BaAuPb3 (I4mm) / PET-OMat-S (machine-learned potential) (remark: doubtful: it relaxed to a cell whose proportions differ from the given one's by over 8%; without LO-TO splitting) / ω_max(Γ): 111 cm⁻¹
MgZnSnO4 (magnesium zinc tin oxide) (Imma) / r²SCAN / cell volume per atom: 11.5 Å³ per atom
MoTaGe2Si2 (Amm2) / rev-vdW-DF2 / calculated bandgap: 0.00 eV
Ba-Mg-Cd-Ga compound BaMg2CdGa (I4mm) / HSE06 / density of states within about 0.2 eV of the Fermi energy: 0.474 states/eV per atom